According to rev-vdW-DF2//r2SCAN+rVV10, the reaction Ru(tmm)(CO)3 → Ru(tmm)(CO)2* + CO* (Ru(tmm)(CO)3 = tricarbonyl(trimethylenemethane)ruthenium) at a full inhibitor layer of imidazole (bound by imidazole → C3H3N2* + ½ H2; 6.1 per nm²), less one molecule per cell, on bare Cu(111) (1.48 nm² cell) (remark: not checked against measurements; an unconfirmed saddle) has a ΔE‡ relative to the separated reactants of 1.59 eV, an activation energy from the adsorbed state of 2.07 eV and a ΔETS, inhibited minus uninhibited surface, each at its best site of 1.64 eV. At the optB88-vdW//r2SCAN+rVV10 level, the reaction [C6H6N]* + Hf(MeCp)2Me(OMe) → Me* + [C6H6N]Hf(MeCp)2(OMe)* (Hf(MeCp)2Me(OMe) = methoxo(methyl)bis(methylcyclopentadienyl)hafnium) at a full inhibitor layer of aniline (bound by aniline → C6H6N* + ½ H2; 2.7 per nm²) on clean W(110) surface (lateral cell area: 1.48 nm²) (remark: not checked against measurements; an unconfirmed saddle) shows a ΔE‡ relative to the separated reactants of 0.37 eV and an activation energy from the adsorbed state of 1.55 eV. At the r2SCAN+rVV10 level, the reaction Ru(EtCp)2 → C14H17Ru* + H* (by C-H scission; Ru(EtCp)2 = bis(ethylcyclopentadienyl)ruthenium) at a full inhibitor layer of (dimethylamino)trimethylsilane (bound by SiMe3(NMe2) → SiC5H14N* + ½ H2; 2.0 per nm²) on clean Rh(111) surface (lateral cell area: 0.99 nm²) (remark: not checked against measurements; r2SCAN+rVV10's magnetism here may be an artefact) shows a ΔE‡ relative to the separated reactants of -0.04 eV, a ΔETS, inhibited minus uninhibited surface, each at its best site of 1.82 eV and an E(adsorbed products) − E(separated reactants) of -0.77 eV. At the r2SCAN+rVV10 level, the reaction HfCl4 → HfCl3* + Cl* at a full inhibitor layer of butanethiol (bound by BuSH → C4H9S* + H*; 3.6 per nm²) on bare CoSi2(111), ending in a Si-Co-Si trilayer (1.10 nm² cell) (remark: not checked against measurements; an unconfirmed saddle) shows a ΔE‡ relative to the separated reactants of 0.17 eV, an activation energy from the adsorbed state of 0.62 eV and a ΔETS, inhibited minus uninhibited surface, each at its best site of 1.26 eV. According to r2SCAN+rVV10, the reaction [C4H9S]* + Hf(NMe2)4 → NMe2* + [C4H9S]Hf(NMe2)3 (Hf(NMe2)4 = tetrakis(dimethylamido)hafnium) at a full inhibitor layer of butanethiol (bound by BuSH + OH* → C4H9S* + H2O; 3.8 per nm²) on amorphous RuO2 film on Ru(0001) bearing 3.8 OH/nm² (model of the native oxide on Ru) (lateral cell area: 1.57 nm²) (remark: not checked against measurements; from a constrained structure, not a true saddle; its electronic state is in doubt; one patch of a glass that a learned potential made) has a ΔE‡ relative to the separated reactants of 0.57 eV and an activation energy from the adsorbed state of 1.72 eV. According to HSE06-D3(BJ)//r2SCAN+rVV10, the reaction [C7H5O2]* + MoCl5 → Cl* + [C7H5O2]MoCl4 at a full inhibitor layer of benzoic acid (bound by PhCOOH + OH* → C7H5O2* + H2O; 3.4 per nm²), less one molecule per cell, on amorphous SiO2 with 4.1 OH per nm² (1.45 nm² cell) (remark: not checked against measurements; one patch of a glass that a learned potential made; the slab has a lower form) has a ΔE‡ relative to the separated reactants of 0.87 eV, an activation energy from the adsorbed state of 2.29 eV, an E(adsorbed products) − E(separated reactants) of -0.49 eV and an energy of the separated products relative to the separated reactants of 0.32 eV. At the r2SCAN+rVV10 level, the reaction Ru(EtCp)2 → Ru(EtCp)* + EtCp* (Ru(EtCp)2 = bis(ethylcyclopentadienyl)ruthenium) on clean Ir(111) surface (lateral cell area: 1.02 nm²) (remark: this method missed its lab check on barriers; a higher saddle may lie on the way; crowded by its periodic images) shows a ΔE‡ relative to the separated reactants of -2.40 eV. At the optB88-vdW//r2SCAN+rVV10 level, the reaction GaMe3 → GaMe2* + Me* (GaMe3 = trimethylgallium) at a full inhibitor layer of aniline (bound by aniline → C6H6N* + ½ H2; 4.5 per nm²), less one molecule per cell, on bare TiN(100) surface (lateral cell area: 1.78 nm²) (remark: not checked against measurements; from a constrained structure, not a true saddle) shows a ΔE‡ relative to the separated reactants of -0.25 eV, an activation energy from the adsorbed state of 0.66 eV and a ΔETS, inhibited minus uninhibited surface, each at its best site of -0.19 eV.